Calculated properties

According to r2SCAN with spin–orbit coupling, Rb2HfAs2S6 (P-3) has a valence spin splitting of 0.00 meV, a valence spin splitting coefficient α of 0.00 eV Å, a conduction spin splitting of 0.00 meV and a conduction spin splitting coefficient α of 0.00 eV Å.
At the r2SCAN with spin–orbit coupling level, C5H6AgN3O3 (P1) shows a valence spin splitting of 10 meV, a valence spin splitting coefficient α of 0.07 eV Å and a conduction spin splitting of 0.00 meV.
At the r2SCAN with spin–orbit coupling level, SrAs (Immm) shows a valence spin splitting of 0.00 meV, a valence spin splitting coefficient α of 0.00 eV Å, a conduction spin splitting of 0.00 meV and a conduction spin splitting coefficient α of 0.00 eV Å.
According to r2SCAN with spin–orbit coupling, C9H8N2S5 (P-1) has a valence spin splitting of 0.00 meV, a valence spin splitting coefficient α of 0.00 eV Å, a conduction spin splitting of 0.00 meV and a conduction spin splitting coefficient α of 0.00 eV Å.
According to r2SCAN with spin–orbit coupling, BiGa2AlO6 (C2/c) has a valence spin splitting of 0.00 meV, a valence spin splitting coefficient α of 0.00 eV Å, a conduction spin splitting of 0.00 meV and a conduction spin splitting coefficient α of 0.00 eV Å.
According to r2SCAN with spin–orbit coupling, C24H20BrNO3 (P1) has a valence spin splitting of 0.00 meV and a conduction spin splitting of 0.00 meV.
According to r2SCAN with spin–orbit coupling, Cd2Sn3O8 (C2/m) has a valence spin splitting of 0.00 meV, a valence spin splitting coefficient α of 0.00 eV Å, a conduction spin splitting of 0.00 meV and a conduction spin splitting coefficient α of 0.00 eV Å.
At the r2SCAN with spin–orbit coupling level, SrCd3Cl8 (R-3m) shows a valence spin splitting of 0.00 meV, a valence spin splitting coefficient α of 0.00 eV Å, a conduction spin splitting of 0.00 meV and a conduction spin splitting coefficient α of 0.00 eV Å.
At the r2SCAN with spin–orbit coupling level, Li4ICl3 (Pmn21) shows a valence spin splitting of 0.00 meV and a conduction spin splitting of 0.00 meV.
At the r2SCAN with spin–orbit coupling level, NaCaBe2(BO3)2F (Cc) shows a valence spin splitting of 0.00 meV and a conduction spin splitting of 0.00 meV.
According to r2SCAN with spin–orbit coupling, GeS2 (P42/nmc) has a valence spin splitting of 0.00 meV, a valence spin splitting coefficient α of 0.00 eV Å, a conduction spin splitting of 0.00 meV and a conduction spin splitting coefficient α of 0.00 eV Å.
At the r2SCAN with spin–orbit coupling level, silver titanyl phosphate (C2/c) shows a valence spin splitting of 0.00 meV, a valence spin splitting coefficient α of 0.00 eV Å, a conduction spin splitting of 0.00 meV and a conduction spin splitting coefficient α of 0.00 eV Å.
At the r2SCAN with spin–orbit coupling level, C7H7N5O3 (P-1) shows a valence spin splitting of 0.00 meV, a valence spin splitting coefficient α of 0.00 eV Å, a conduction spin splitting of 0.00 meV and a conduction spin splitting coefficient α of 0.00 eV Å.
At the r2SCAN with spin–orbit coupling level, PbSbO(PO4) (P-1) shows a valence spin splitting of 0.00 meV, a valence spin splitting coefficient α of 0.00 eV Å, a conduction spin splitting of 0.00 meV and a conduction spin splitting coefficient α of 0.00 eV Å.
According to r2SCAN with spin–orbit coupling, YCoS3 (Pnma) has a valence spin splitting of 0.00 meV, a valence spin splitting coefficient α of 0.00 eV Å, a conduction spin splitting of 0.00 meV and a conduction spin splitting coefficient α of 0.00 eV Å.
According to r2SCAN with spin–orbit coupling, calcium wolframate (P21/c) has a valence spin splitting of 0.00 meV, a valence spin splitting coefficient α of 0.00 eV Å, a conduction spin splitting of 0.00 meV and a conduction spin splitting coefficient α of 0.00 eV Å.
According to r2SCAN with spin–orbit coupling, RbLaF4 (Pnma) has a valence spin splitting of 0.00 meV, a valence spin splitting coefficient α of 0.00 eV Å, a conduction spin splitting of 0.00 meV and a conduction spin splitting coefficient α of 0.00 eV Å.
According to r2SCAN with spin–orbit coupling, CaInNbO5 (C2/c) has a valence spin splitting of 0.00 meV, a valence spin splitting coefficient α of 0.00 eV Å, a conduction spin splitting of 0.00 meV and a conduction spin splitting coefficient α of 0.00 eV Å.
According to r2SCAN with spin–orbit coupling, Cs2Cd2Te2Se (C2/m) has a valence spin splitting of 0.00 meV, a valence spin splitting coefficient α of 0.00 eV Å, a conduction spin splitting of 0.00 meV and a conduction spin splitting coefficient α of 0.00 eV Å.
According to r2SCAN with spin–orbit coupling, GaGeAsS (P3m1) has a valence spin splitting of 31 meV, a conduction spin splitting of 0.00 meV and a conduction spin splitting coefficient α of 0.14 eV Å.
According to r2SCAN with spin–orbit coupling, KMo2O2F9 (P2/c) has a valence spin splitting of 0.00 meV, a valence spin splitting coefficient α of 0.00 eV Å, a conduction spin splitting of 0.00 meV and a conduction spin splitting coefficient α of 0.00 eV Å.
At the r2SCAN with spin–orbit coupling level, Ba3Y2MoO9 (Immm) shows a valence spin splitting of 0.00 meV, a valence spin splitting coefficient α of 0.00 eV Å, a conduction spin splitting of 0.00 meV and a conduction spin splitting coefficient α of 0.00 eV Å.
At the r2SCAN with spin–orbit coupling level, Ba3Sc2MoO9 (P-3m1) shows a valence spin splitting of 0.00 meV, a valence spin splitting coefficient α of 0.00 eV Å, a conduction spin splitting of 0.00 meV and a conduction spin splitting coefficient α of 0.00 eV Å.
According to r2SCAN with spin–orbit coupling, KNaAuSb (Amm2) has a valence spin splitting of 0.00 meV, a valence spin splitting coefficient α of 0.06 eV Å, a conduction spin splitting of 20 meV and a conduction spin splitting coefficient α of 0.92 eV Å.